DFT results

crystal  system  method  remark  relative energy (wurtzite film = 0) [meV per formula unit]
layered hexagonal GaN doped with 33.3 cat% In, held flat  pinned to the wurtzite polymorph's (0001) surface mesh, biaxial in-plane strain of +2%, cation disorder from a single Ga32In16N48 SQS  LDA  not checked against measurements  428.4
layered hexagonal AlN doped with 16.7 cat% La, held flat  pinned to the wurtzite polymorph's (0001) surface mesh, biaxial in-plane strain of +2%, cation disorder from a single Al40La8N48 SQS  HSE06 on r2SCAN+rVV10 geometries  not checked against measurements  344.9
layered hexagonal GaN doped with 33.3 cat% Y, held flat  pinned to the wurtzite polymorph's (0001) surface mesh, biaxial in-plane strain of -1%, cation disorder from a single Ga32Y16N48 SQS  HSE06 on r2SCAN+rVV10 geometries  not checked against measurements  363.5
layered hexagonal AlN doped with 33.3 cat% In, held flat  pinned to the wurtzite polymorph's (0001) surface mesh, biaxial in-plane strain of -3%, cation disorder from a single Al32In16N48 SQS  HSE06 on r2SCAN+rVV10 geometries  not checked against measurements  672.6
layered hexagonal AlN doped with 33.3 cat% Sc, held flat  pinned to the wurtzite polymorph's (0001) surface mesh, biaxial in-plane strain of -1%, cation disorder from a single Al32Sc16N48 SQS  LDA  not checked against measurements  246.0
layered hexagonal GaN doped with 25 cat% Sc, held flat  pinned to the wurtzite polymorph's (0001) surface mesh, biaxial in-plane strain of +3%, cation disorder from a single Ga36Sc12N48 SQS  HSE06 on r2SCAN+rVV10 geometries  not checked against measurements  249.4
layered hexagonal (held flat) AlN with La on 8.33% of the cation sites  clamped to the wurtzite phase's (0001) plane at +1% biaxial strain, one quasi-random Al44La4N48 cell  LDA  not checked against measurements  354.0
layered hexagonal GaN doped with 8.33 cat% Sc, held flat  pinned to the wurtzite polymorph's (0001) surface mesh, biaxial in-plane strain of +2%, cation disorder from a single Ga44Sc4N48 SQS  LDA  not checked against measurements  408.8